At the PET-OMat-S (machine-learned potential) level, Rb4Au2HCl (space group P2/m) shows a G_Hill of 5.72 GPa, a VRH Young's modulus of 14.46 GPa, a maximum zone-centre phonon frequency ω_max of the modelled cell of 417.4 cm^-1, a VRH Poisson's ratio of 0.265, a speed of sound (longitudinal, polycrystalline) of 2.086 km s⁻¹ and a polycrystalline shear wave velocity of 1.180 km s⁻¹.

At the DFT-PBEsol level, TaRh (space group P21/m) shows a formation energy of -0.47 eV per atom.

At the DFT-r2SCAN level, MgZr₃N (space group Pmmm) (-1.2% equibiaxial strain in (100)) shows a lowest zone-centre optic mode frequency (negative when imaginary) of 139.3 cm^-1.

According to DFT-r2SCAN, Ir₄P₄Te₃S (space group R3) has an effective mass of electrons of 0.70 m₀.

At the HLE17 level, Ag₂MnGeS₄ (space group I4̄) shows a net spin moment of 0.00 Bohr magnetons per atom.

According to DFT (LDA), HgMg3Te2Se2 (space group Cmm2) has a directionally averaged hole effective mass (harmonic mean) of 0.262 m₀.

According to optB86b-vdW, Au (+1.5% uniaxial strain parallel to [111]) has an in-plane ρλ product of 8.475 10⁻¹⁶ Ω m² and a ρ0 × λ (∥ c) of 8.568 10⁻¹⁶ Ω m².

According to DFT-PBEsol, Cs₄BaSr₃Bi₄ (space group I4̄2m) (+1.6% biaxial (001) strain at constant perpendicular cell length) (remark: without LO-TO splitting) has a highest phonon wavenumber at q = 0 (without LO–TO splitting) of 128 cm^-1.

According to DFT-PBEsol, SnSi₅ (space group P3m1) (+1.5% equibiaxial strain in (0001)) has an energy relative to the unstrained structure of 5.255 meV per atom and an average in-plane stress (tensile positive) of 2.568 GPa.

According to SevenNet-l3i5 (machine-learned potential), WMoPt₄ (space group P4/mmm) (+2.4% uniaxial strain parallel to [001]) has a lowest zone-centre optic mode frequency (negative when imaginary) of 38.33 cm^-1.

At the MACE-MPA-0 (machine-learned potential) level, Li2InAlSe2S2 (space group C2) shows a V/N of 23.4 Å^3/atom.

At the MS-PBEl level, Ta₂Al₃ (space group C2/m) shows a V/N of 16.5 Å^3/atom.